DFT results

At the r2SCAN shifted to the HSE06 gap level, the cadmium zinc oxide Cd2ZnO3 in Imm2 shows a refractive index at 589 nm (along a) of 2.16, a refractive index at 589 nm (along b) of 2.17 and a refractive index at 589 nm (along c) of 2.19.
At the DFT-r2SCAN level, the Sc-Pt-Al compound ScPtAl5 in P4/mmm shows an interband ε2 (0.5 eV) of 14, an interband ε2 (0.75 eV) of 15, an interband ε2 (1 eV) of 16, an interband ε2 (1.25 eV) of 22, an interband ε2 (1.5 eV) of 23 and an interband ε2 (2 eV) of 24.